Task: estimate the rev-vdW-DF2 result for the reaction Ru(C2H5)Cp(CO)2* → Ru(C2H5)(CO)2* + (Cp)* on Ru(10-15) precovered with 1.8 (Cp) per nm² (periodic surface cell of 1.69 square nanometres) (remark: the barrier may be far too high, as the path may not begin at the reactant's lowest pose; DFT didn't follow the whole path).
Answer: d(Ru–C) at the transition state for the bond being cleaved 2.21 Å, absolute value of the transition-state imaginary frequency, frozen slab 68 cm^-1, q_Bader(ads) at the TS -1.19 e and zero-point energy correction to the forward activation energy -0.09 eV